La2TaNbO8 (P2)
functional: HSE06
calculated widest band gap in the vicinity of the Fermi level: 5.078 eV
calculated HOMO-LUMO energy gap ΔE<sub>HL</sub>: 5.078 eV

Ir<sub>3</sub>NiB<sub>3</sub> (R-3, #148), V<sub>Ni</sub><sup>×</sup> center, 28-atom supercell, elemental reference states
functional: PET-OMat-S (machine-learned potential)
ΔE<sub>f</sub>: 1.58 eV

CaLaPt<sub>4</sub> (F-43m, #216), Ca<sub>La</sub><sup>×</sup> center, 24-atom supercell, elemental reference states
functional: r²SCAN+SOC
ΔE<sub>f</sub>: 0.59 eV

W3Ta2MoAl2 (Pm)
functional: EAM (force field)
average volume per atom: 17.2 Å³ per atom

BaYAgTe<sub>3</sub> (Cmcm, #63), As<sub>Te</sub> center (3-fold site), sublattice concentration 1/18
functional: HSE06
calculated widest band gap in the vicinity of the Fermi level: 1.315 eV
calculated HOMO-LUMO energy gap ΔE<sub>HL</sub>: 0.000 eV

In<sub>5</sub>GaSe<sub>4</sub>S<sub>2</sub> (P3m1, #156), Cl<sub>S</sub> center (site 2 of 2), sublattice concentration 1/6
functional: r²SCAN+D4
remark: doubtful
total spin moment m<sub>s</sub> of the cell: 0.375 Bohr magnetons
maximum local spin moment: 0.028 Bohr magnetons

Li<sub>9</sub>BiSb<sub>2</sub> (Immm, #71)
functional: HSE06
lattice parameter along the a axis: 4.648 Å
b lattice parameter: 6.553 Å
lattice constant c: 13.94 Å
theoretical density: 4.029 g/cm³
mean distance to the closest neighbouring atom: 2.827 Å
closest atom–atom distance: 2.821 Å

Ca<sub>4</sub>Pt<sub>4</sub>SiGe<sub>3</sub> (R3, #146)
functional: LDA
density of states within about 0.4 eV of the Fermi energy: 0.302 states/eV per atom

Sc3PdAg3O8 (C2/m), Hg substituting for Ag (site 2 of 2), 1 in 6
functional: HSE06
energy of substitution: 0.60 eV

MgCu<sub>5</sub> (R32, #155), (10-10) surface, 5.2 Å thick film
functional: MACE-MPA-0 (machine-learned potential)
surface energy σ: 1.25 J/m²

Co<sub>3</sub>AsO<sub>8</sub> (R-3m, #166), Te<sub>As</sub> center, sublattice concentration 1/4
functional: HSE06
density of states within about 0.4 eV of the Fermi energy: 0.061 states/eV per atom
spin polarisation near the Fermi level: -100 %
total spin moment m<sub>s</sub> of the cell: 7 Bohr magnetons
maximum local spin moment: 0.671 Bohr magnetons

MnCo<sub>2</sub>Sn (P4/mmm, #123), Ge<sub>Sn</sub> center, doped with 12.5% germanium
functional: PBEsol+DMFT
largest paramagnetic-state d-shell local moment at long times: 3.527 Bohr magnetons
maximum equal-time d-shell moment: 3.680 Bohr magnetons